Simulation summary

Calculations on interstitial As in Zn4SeS3 [P-43m] (an ordered alloy) with HSE06 (remark: the guest may have taken a host atom's site) yield a d_NN(As–S) at q = +3 of 2.29 Å.